Simulation summary

We ran DD-RSH-CAM on CdZn<sub>3</sub>S<sub>3</sub>Se (space group P3m1, no. 156) and found that its calculated widest gap near the Fermi level is 2.252 eV and its calculated gap between filled and empty levels is 2.252 eV. When Li2InGaS4 (space group I-4) is calculated with RS-DDH, the calculated widest gap near the Fermi level is 4.148 eV and the calculated gap between filled and empty levels is 4.148 eV. When a (10-10)-oriented surface of V<sub>2</sub>ZnN (space group P6<sub>3</sub>/mmc, no. 194) (5.0 Å film) is calculated with AM05 (remark: doubtful: it includes the strain energy of another functional's geometry), the surface energy is 2.8 J/m2. We ran rMS-RPBEl on a Co atom occupying a Ni lattice site in VNi (space group P4/nmm, no. 129) (1 in 16) (remark: doubtful: it includes the strain energy of another functional's geometry) and found that its substitution energy is 0.2 eV. We ran rVV10 on 1T-PtSe<sub>2</sub> and found that its density of states within about 0.4 eV of the Fermi level is 0.295 states/eV per atom. We ran r2SCAN+SOC on a neutral Pt monovacancy (site 1 of 5) in VPt<sub>12</sub>Au<sub>3</sub> (space group P4/mmm, no. 123) (32-atom cell) and found that its density of states within about 0.4 eV of the Fermi level is 0.940 states/eV per atom. We ran hybrid DFT (HSE06) on a (001)-oriented surface of Ba<sub>3</sub>SiO (space group Pnma, no. 62) (3.7 Å film) and found that its ionization energy is 2.2 eV. We ran r2SCAN+rVV10 on a C atom occupying a N lattice site (site 4 of 6) in TiVW<sub>4</sub>N<sub>6</sub> (space group Pm, no. 6) (1 in 12) and found that its density of states within about 0.4 eV of the Fermi level is 0.382 states/eV per atom. When Cu substituting for Pt (next to 8 Co, 2 Nb and 2 Ti) in Ti2NbCo6Pt3 (space group Pm) (1 in 6) is calculated with DFT (r2SCAN), the lattice constant a is 5.249 Å, the lattice constant b is 3.702 Å, the lattice constant c is 8.321 Å, the mean distance from the doped site to its 12 nearest neighbours is 2.599 Å and the change in volume per atom is 0.972 %. We ran HSE06+D3(BJ) on an As atom occupying a S lattice site (site 3 of 4) in NbS<sub>2</sub> (space group P-6m2, no. 187) (1 in 24) (remark: doubtful: the cells may differ in a second way, such as a distortion that only some of them made, so their differences needn't come from the stated change) and found that its density of states within about 0.4 eV of the Fermi level is 0.552 states/eV per atom. We ran MACE-MPA-0 (machine-learned potential) on Mo substituting for W in Ta2W (space group C2/m) (1 in 12) and found that its substitution energy is -0.2 eV. When ordered Mg<sub>0.875</sub>Zn<sub>0.125</sub> (space group P-6m2, no. 187) is calculated with SCAN+rVV10 (remark: doubtful), the density of states within about 0.4 eV of the Fermi level is 0.315 states/eV per atom. When a neutral H interstitial in Rh3Zn (space group P63/mmc) (24-atom cell, Rh-rich) is calculated with DFT (r2SCAN), the defect formation energy is 0.0 eV. We ran r2SCAN+rVV10 on Co<sub>4</sub>InSn<sub>4</sub>Pb<sub>3</sub> (space group Amm2, no. 38) and found that its density of states within about 0.4 eV of the Fermi level is 0.650 states/eV per atom and its energy of mixing from CoInSn and CoSnPb in the P4/mbm structure is -0.107 meV/atom. When a (001)-oriented surface of PbF<sub>3</sub> (space group Fm-3m, no. 225) (9.0 Å film) is calculated with DFT-PBEsol, the ionization energy is 8.3 eV. We ran OFR2 on Ti<sub>3</sub>AuC (space group Pm-3m, no. 221) and found that its density of states within about 0.4 eV of the Fermi level is 0.641 states/eV per atom.